amorphous InGaZnO4 of low density (5.24 g/cm³), Zn atom (bonded to 4 O; 2.90 Å from the defect) at an O vacancy holding one H (charge +1; as H on metal; the missing O was bonded to 2 In and 1 Zn; nearest metals In at 2.0 Å, In at 2.1 Å, Zn at 2.2 Å, Zn at 3.1 Å and Ga at 3.2 Å)
functional: HSE06 on r2SCAN geometries
remark: such values missed their lab check; a learned potential made the glass
C_Q(⁶⁷Zn): 26.4 MHz

zinc-blende GaAs [F-43m], vacancy of As next to interstitial H, charge +2, atom: As with 4 Ga at 2.40 to 2.50 Å, 4.0 Å from the defect
functional: HSE06 ΔSCF on r2SCAN geometries
remark: such values missed their lab check; one k-point can split like atoms by about 0.3 eV
ΔEB(As 3d) relative to the perfect crystal: 0.62 eV

elementary step CH3NH* + * → CH2NH* + H* on Mo3Si(110) with Si termination
functional: r2SCAN+rVV10//rev-vdW-DF2
remark: not checked against measurements
reaction energy with each species adsorbed separately: 0.70 eV

Al1 Cu1 [C2/m], Si_{Al}, the 4i Al position whose shortest interatomic distance is 2.50 Å, to Cu, lattice parameter β = 125°
functional: DFT (PBEsol)
remark: not checked against measurements
formation energy relative to the most stable Si site in the extreme Cu-rich limit, where a native defect has zero formation energy: 0.14 eV
formation energy relative to the most stable Si site in the extreme Al-rich limit, where a native defect has zero formation energy: 0.29 eV
defect formation energy relative to the lowest-energy Si site, with chemical potentials halfway between their extremes: 0.14 eV

polar orthorhombic (Pca21) HfO2 with V on 12.5% of the cation sites and N on 6.25% of the anion sites, zero stress, one Hf28V4O60N4 special quasirandom structure (SQS)
functional: DFT (PBEsol)
remark: not checked against measurements
calculated band-gap energy (counting any defect levels): 2.10 eV

bare copper(111), HfCl4 adsorbed on a full inhibitor layer of (dimethylamino)dimethyl(octyl)silane (bound by SiMe2(nOct)(NMe2) → SiC12H28N* + ½ H2; 1.3 per nm²), A = 1.48 nm², P = 10 Pa
functional: transition-state theory on r2SCAN+rVV10
remark: not checked against measurements; with estimated vibrations
log10 θ_mol,eq (fractional, non-reactive) at 250 °C: -9.3

low-quartz SiO2 (0001) surface covered with geminal silanols at 9.7 OH groups per nm², etch step (*O)SiF3 + Cl2(g) → *OCl + SiClF3(g) (Cl2 breaking the last Si-O back bond; once the site has reacted with 1 HF), simulation cell of 1.44 nm²
functional: r2SCAN+rVV10
vacuum-referenced highest occupied eigenvalue of the slab prior to the step: -8.18 eV
position of the slab's lowest empty level prior to reaction, with the vacuum level set to zero: -1.92 eV
change in outward dipole moment per cell from the initial surface to the transition state: 0.03 e Å

shorted TiN/PbTiO3/TiN ferroelectric capacitor (tetragonal P4mm film, all layers (001)-oriented), 17 cation planes thick, ending in PbO, rock-salt TiN strained to fit the film, abrupt single-domain model
functional: spin-polarized r2SCAN+rVV10 on geometries relaxed without spin
remark: the same calculation in HSE06 missed its lab check; the electrode is strained by up to 8.1%; carriers spilled into the film in r2SCAN+rVV10, so barriers and fields reflect a pinned band edge, not the interface
Φn (P pointing away from the interface): -0.11 eV
electron injection barrier at the electrode to which the polarization points: -0.05 eV
hole Schottky barrier height with polarization pointing away from the interface: 2.15 eV
hole Schottky barrier height with polarization pointing toward the interface: 2.09 eV

gas-phase DI channel e⁻ + RuBr2(CO)4 → 2e⁻ + RuBr(CO)4⁺ + Br
functional: PBE0-D3(BJ)//ωB97X-D3(BJ)
remark: not checked against measurements
minimum energy thermochemically required for the reaction at 0 K: 10.22 eV

amorphous HfO2 with 6.7 OH per nm², reaction O-[C8H11O2Si]* + Hf(NMe2)4 → O-Hf(NMe2)3* + [C8H11O2Si]NMe2* (Hf(NMe2)4 = tetrakis(dimethylamido)hafnium) at a full inhibitor layer of trimethoxy(phenyl)silane (bound by SiPh(OMe)3 + H* → SiC8H11O2* + CH4O; 2.5 per nm²), less one molecule per cell,, 1.19 nm² cell, gas at 10 Pa
functional: transition-state theory on r2SCAN+rVV10
remark: not checked against measurements; an unconfirmed saddle; one patch of a glass that a learned potential made; the reference layer relaxed to a lower form; with estimated vibrations
log10 of the pre-exponential factor for the reaction from the adsorbed state in s⁻¹ at 250 °C: 10.3
base-10 logarithm of the unimolecular rate constant from the adsorbed state in s⁻¹ at 250 °C: -1.6

SiIOC(CH3)(CHC(CH3)(O)) adsorbate on the Co/Si-terminated (110) surface of CoSi2
functional: r2SCAN+rVV10//rev-vdW-DF2
remark: the same calculation in rev-vdW-DF2 missed its lab check
formation energy relative to CH4(g), H2O(g), SiH4(g), HI(g) and H2(g): 2.23 eV

amorphous indium zinc oxide with an atomic In:Zn ratio of 1:1, O atom (bonded to 2 In and 2 Zn; 2.93 Å from the defect) at interstitial H (charge -1; as H on metal; nearest metals Zn at 1.7 Å, Zn at 1.8 Å, In at 2.8 Å, Zn at 2.9 Å and Zn at 3.1 Å)
functional: r2SCAN meta-GGA
remark: such values missed their lab check; a learned potential made the glass; usually not the lowest form at this charge
NQCC C_Q for ¹⁷O: -2.07 MHz
quadrupole asymmetry parameter η: 0.57